{"compound": "ZnHgS2", "space_group": "#26", "method": "DFT (LDA)", "remark": "doubtful: it includes the strain energy of another functional's geometry", "energy of mixing from ZnS and HgS in the P63mc structure [meV/atom]": 14.31}